With GGA-PBEsol, we obtain for Ni6Te3Se (R3) an elastic stiffness constant C33 of 183.6 GPa, an elastic stiffness constant C44 of 43.15 GPa, a Voigt-Reuss-Hill Poisson ratio ν_VRH of 0.320, a polycrystalline longitudinal elastic wave velocity v_l of 4.580 km s⁻¹, an aggregate shear-wave velocity V_S of 2.358 km s⁻¹ and a Debye temperature (elastic) of 309.3 K.
Calculations on WHfSe2Te2 (P-6m2) with rVV10 yield an elastic stiffness constant C33 of 54.80 GPa, an elastic stiffness constant C44 of 9.81 GPa and a Voigt-Reuss-Hill Poisson ratio ν_VRH of 0.372.
Calculations on K2N3I (P4/mbm) with GGA-PBEsol yield an elastic stiffness constant C33 of 33.39 GPa, an elastic stiffness constant C44 of 8.21 GPa, a Voigt-Reuss-Hill Poisson ratio ν_VRH of 0.247, a polycrystalline longitudinal elastic wave velocity v_l of 3.368 km s⁻¹, an aggregate shear-wave velocity V_S of 1.952 km s⁻¹ and a Debye temperature (elastic) of 226.4 K.
Calculations on the sodium lithium selenide NaLiSe (P4/nmm) with LDA yield an elastic stiffness constant C33 of 61.86 GPa, an elastic stiffness constant C44 of 21.98 GPa, a Voigt-Reuss-Hill Poisson ratio ν_VRH of 0.239, a polycrystalline longitudinal elastic wave velocity v_l of 4.512 km s⁻¹, an aggregate shear-wave velocity V_S of 2.641 km s⁻¹ and a Debye temperature (elastic) of 327.9 K.
Calculations on the magnesium indium phosphide MgIn2P2 (P63/mmc) with GGA-PBEsol yield an elastic stiffness constant C33 of 127.0 GPa, an elastic stiffness constant C44 of 25.05 GPa, a Voigt-Reuss-Hill Poisson ratio ν_VRH of 0.274, a polycrystalline longitudinal elastic wave velocity v_l of 4.750 km s⁻¹, an aggregate shear-wave velocity V_S of 2.653 km s⁻¹ and a Debye temperature (elastic) of 311.8 K.
With GGA-PBEsol, we obtain for Ti3Ru2CoAl3 (P-62m) an elastic stiffness constant C33 of 233.6 GPa, an elastic stiffness constant C44 of 68.04 GPa, a Voigt-Reuss-Hill Poisson ratio ν_VRH of 0.340, a polycrystalline longitudinal elastic wave velocity v_l of 6.395 km s⁻¹, an aggregate shear-wave velocity V_S of 3.151 km s⁻¹ and a Debye temperature (elastic) of 433.9 K.
Calculations on Al6GaAs5Sb2 (R3m) with GGA-PBEsol yield an elastic stiffness constant C33 of 128.9 GPa, an elastic stiffness constant C44 of 31.24 GPa, a Voigt-Reuss-Hill Poisson ratio ν_VRH of 0.267, an empirical Vickers hardness estimate of 5.391 GPa, a polycrystalline longitudinal elastic wave velocity v_l of 5.227 km s⁻¹ and an aggregate shear-wave velocity V_S of 2.949 km s⁻¹.
Calculations on Fe7Ga (I4/mmm) with GGA-PBEsol yield an elastic stiffness constant C33 of 221.0 GPa, an elastic stiffness constant C44 of 137.8 GPa, a largest on-site spin moment of 2.336 μ_B, a Voigt-Reuss-Hill Poisson ratio ν_VRH of 0.268, a polycrystalline longitudinal elastic wave velocity v_l of 5.563 km s⁻¹ and an aggregate shear-wave velocity V_S of 3.134 km s⁻¹.
Calculations on Sc2CSb (P63/mmc) with HSE06 yield an elastic stiffness constant C33 of 199.6 GPa, an elastic stiffness constant C44 of 58.94 GPa, a Voigt-Reuss-Hill Poisson ratio ν_VRH of 0.266, a polycrystalline longitudinal elastic wave velocity v_l of 6.028 km s⁻¹, an aggregate shear-wave velocity V_S of 3.406 km s⁻¹ and a Debye temperature (elastic) of 431.6 K.
With GGA-PBEsol, we obtain for the rubidium scandium chloride Rb2ScCl5 (P4/mmm) an elastic stiffness constant C33 of 59.24 GPa, an elastic stiffness constant C44 of 1.93 GPa and a Voigt-Reuss-Hill Poisson ratio ν_VRH of 0.322.
Calculations on LaZnSi (I-4m2) with GGA-PBEsol yield an elastic stiffness constant C33 of 181.7 GPa, an elastic stiffness constant C44 of 61.69 GPa, a direction-averaged ω_p of 2.903 eV, a bare in-plane plasma frequency ω_p,ab of 2.762 eV, a ħω_p,c of 3.167 eV and a ρ × λ (directional average) of 22.05 10⁻¹⁶ Ω m².
With GGA-PBEsol, we obtain for AgCu8 (I4/mmm) an elastic stiffness constant C33 of 197.7 GPa, an elastic stiffness constant C44 of 82.78 GPa, a Voigt-Reuss-Hill Poisson ratio ν_VRH of 0.349, a polycrystalline longitudinal elastic wave velocity v_l of 4.945 km s⁻¹, an aggregate shear-wave velocity V_S of 2.381 km s⁻¹ and a Debye temperature (elastic) of 348.6 K.
Calculations on intermetallic Hf2Nb3Pt (R-3m) with HSE06 yield an elastic stiffness constant C33 of 307.3 GPa, an elastic stiffness constant C44 of 72.04 GPa, a Voigt-Reuss-Hill Poisson ratio ν_VRH of 0.319, a polycrystalline longitudinal elastic wave velocity v_l of 4.736 km s⁻¹, an aggregate shear-wave velocity V_S of 2.441 km s⁻¹ and a Debye temperature (elastic) of 305.2 K.
With GGA-PBEsol, we obtain for the sodium scandium lead oxide NaScPb2O6 (R3) an elastic stiffness constant C33 of 154.7 GPa, an elastic stiffness constant C44 of 50.49 GPa, a Voigt-Reuss-Hill Poisson ratio ν_VRH of 0.304, a polycrystalline longitudinal elastic wave velocity v_l of 4.948 km s⁻¹, an aggregate shear-wave velocity V_S of 2.627 km s⁻¹ and a Debye temperature (elastic) of 368.8 K.
With GGA-PBEsol, we obtain for intermetallic BaZnAl3 (I-4m2) an elastic stiffness constant C33 of 91.67 GPa, an elastic stiffness constant C44 of 42.60 GPa, a direction-averaged ω_p of 4.600 eV, a bare in-plane plasma frequency ω_p,ab of 4.845 eV, a ħω_p,c of 4.067 eV and a ρ × λ (directional average) of 17.47 10⁻¹⁶ Ω m².
Calculations on Hf4SiC2As (P-6m2) with GGA-PBEsol yield an elastic stiffness constant C33 of 317.1 GPa, an elastic stiffness constant C44 of 146.9 GPa, a Voigt-Reuss-Hill Poisson ratio ν_VRH of 0.233, a polycrystalline longitudinal elastic wave velocity v_l of 5.359 km s⁻¹, an aggregate shear-wave velocity V_S of 3.160 km s⁻¹ and a Debye temperature (elastic) of 420.0 K.
Calculations on intermetallic LaAuZnGa2 (I-4m2) with HSE06 yield an elastic stiffness constant C33 of 138.7 GPa, an elastic stiffness constant C44 of 56.47 GPa, a Voigt-Reuss-Hill Poisson ratio ν_VRH of 0.261, a polycrystalline longitudinal elastic wave velocity v_l of 4.157 km s⁻¹, an aggregate shear-wave velocity V_S of 2.364 km s⁻¹ and a Debye temperature (elastic) of 286.5 K.
Calculations on ScZrSi2Bi2 (P4mm) with HSE06 yield an elastic stiffness constant C33 of 139.2 GPa, an elastic stiffness constant C44 of 71.52 GPa, a Voigt-Reuss-Hill Poisson ratio ν_VRH of 0.200, a polycrystalline longitudinal elastic wave velocity v_l of 4.669 km s⁻¹, an aggregate shear-wave velocity V_S of 2.860 km s⁻¹ and a Debye temperature (elastic) of 337.6 K.
With GGA-PBEsol, we obtain for Hf3Zn2In (P4/mmm) an elastic stiffness constant C33 of 166.4 GPa, an elastic stiffness constant C44 of 79.09 GPa, a Voigt-Reuss-Hill Poisson ratio ν_VRH of 0.294, a polycrystalline longitudinal elastic wave velocity v_l of 4.006 km s⁻¹, an aggregate shear-wave velocity V_S of 2.164 km s⁻¹ and a Debye temperature (elastic) of 272.1 K.
With rVV10, we obtain for HfSnS2Te2 (P3m1) an elastic stiffness constant C33 of 35.48 GPa, an elastic stiffness constant C44 of 3.33 GPa and a Voigt-Reuss-Hill Poisson ratio ν_VRH of 0.351.
With GGA-PBEsol, we obtain for the magnesium mercury zinc sulfide Mg2HgZnS4 (I-42m) an elastic stiffness constant C33 of 75.62 GPa, an elastic stiffness constant C44 of 28.81 GPa, a Voigt-Reuss-Hill Poisson ratio ν_VRH of 0.353, a polycrystalline longitudinal elastic wave velocity v_l of 4.672 km s⁻¹, an aggregate shear-wave velocity V_S of 2.228 km s⁻¹ and a Debye temperature (elastic) of 265.2 K.
Calculations on the cesium mercury indium iodide CsHgInI6 (P312) with LDA yield an elastic stiffness constant C33 of 12.12 GPa, an elastic stiffness constant C44 of 5.45 GPa, a Voigt-Reuss-Hill Poisson ratio ν_VRH of 0.379, a polycrystalline longitudinal elastic wave velocity v_l of 1.910 km s⁻¹, an aggregate shear-wave velocity V_S of 0.843 km s⁻¹ and a Debye temperature (elastic) of 79.25 K.
With GGA-PBEsol, we obtain for the lanthanum lithium copper silicide La2LiCuSi2 (P-6m2) an elastic stiffness constant C33 of 97.51 GPa, an elastic stiffness constant C44 of 50.39 GPa, a direction-averaged ω_p of 1.854 eV, a bare in-plane plasma frequency ω_p,ab of 2.048 eV, a ρ × λ (directional average) of 65.00 10⁻¹⁶ Ω m² and a product of resistivity and electron mean free path in the ab plane of 56.81 10⁻¹⁶ Ω m².
Calculations on the calcium scandium sulfide Ca2ScS3 (P-3m1) with r²SCAN yield an elastic stiffness constant C33 of 134.8 GPa, an elastic stiffness constant C44 of 63.06 GPa, a Voigt-Reuss-Hill Poisson ratio ν_VRH of 0.214, a polycrystalline longitudinal elastic wave velocity v_l of 7.006 km s⁻¹, an aggregate shear-wave velocity V_S of 4.225 km s⁻¹ and a Debye temperature (elastic) of 504.8 K.
With GGA-PBEsol, we obtain for the hafnium titanium aluminum boride HfTi2AlB (P4/mmm) an elastic stiffness constant C33 of 338.9 GPa, an elastic stiffness constant C44 of 75.93 GPa, a Voigt-Reuss-Hill Poisson ratio ν_VRH of 0.203, a polycrystalline longitudinal elastic wave velocity v_l of 6.501 km s⁻¹, an aggregate shear-wave velocity V_S of 3.968 km s⁻¹ and a Debye temperature (elastic) of 515.2 K.
Calculations on Y2AgAuTe (P-6m2) with GGA-PBEsol yield an elastic stiffness constant C33 of 86.21 GPa, an elastic stiffness constant C44 of 7.47 GPa, a Voigt-Reuss-Hill Poisson ratio ν_VRH of 0.429, a polycrystalline longitudinal elastic wave velocity v_l of 3.330 km s⁻¹, an aggregate shear-wave velocity V_S of 1.173 km s⁻¹ and a Debye temperature (elastic) of 134.6 K.
Calculations on the palladium copper germanide PdCu6Ge (P-6m2) with GGA-PBEsol yield an elastic stiffness constant C33 of 266.1 GPa, an elastic stiffness constant C44 of 44.49 GPa, a Voigt-Reuss-Hill Poisson ratio ν_VRH of 0.360, a polycrystalline longitudinal elastic wave velocity v_l of 4.923 km s⁻¹, an aggregate shear-wave velocity V_S of 2.303 km s⁻¹ and a Debye temperature (elastic) of 335.3 K.
Calculations on YRuSi (P4/nmm) with HSE06 yield an elastic stiffness constant C33 of 137.1 GPa, an elastic stiffness constant C44 of 52.64 GPa, a Voigt-Reuss-Hill Poisson ratio ν_VRH of 0.241, a polycrystalline longitudinal elastic wave velocity v_l of 5.648 km s⁻¹, an aggregate shear-wave velocity V_S of 3.298 km s⁻¹ and a Debye temperature (elastic) of 407.6 K.
With GGA-PBEsol, we obtain for intermetallic ZrPtIn (P-62m) an elastic stiffness constant C33 of 185.4 GPa, an elastic stiffness constant C44 of 84.13 GPa, a Voigt-Reuss-Hill Poisson ratio ν_VRH of 0.314, a polycrystalline longitudinal elastic wave velocity v_l of 4.600 km s⁻¹, an aggregate shear-wave velocity V_S of 2.396 km s⁻¹ and a Debye temperature (elastic) of 298.5 K.
Calculations on Ba2SF2 (P-3m1) with GGA-PBEsol yield an elastic stiffness constant C33 of 88.03 GPa, an elastic stiffness constant C44 of 28.87 GPa, a Voigt-Reuss-Hill Poisson ratio ν_VRH of 0.297, a polycrystalline longitudinal elastic wave velocity v_l of 4.285 km s⁻¹, an aggregate shear-wave velocity V_S of 2.301 km s⁻¹ and a Debye temperature (elastic) of 264.9 K.
With HISS, we obtain for the zirconium nickel copper silicide ZrNiCuSi2 (I-4m2) an elastic stiffness constant C33 of 299.6 GPa, an elastic stiffness constant C44 of 122.1 GPa, a Voigt-Reuss-Hill Poisson ratio ν_VRH of 0.259, a polycrystalline longitudinal elastic wave velocity v_l of 6.944 km s⁻¹, an aggregate shear-wave velocity V_S of 3.961 km s⁻¹ and a Debye temperature (elastic) of 547.5 K.
With GGA-PBEsol, we obtain for intermetallic LuScIn (P4/nmm) an elastic stiffness constant C33 of 143.3 GPa, an elastic stiffness constant C44 of 26.04 GPa, a direction-averaged ω_p of 2.578 eV, a bare in-plane plasma frequency ω_p,ab of 2.794 eV, a ħω_p,c of 2.080 eV and a ρ × λ (directional average) of 18.97 10⁻¹⁶ Ω m².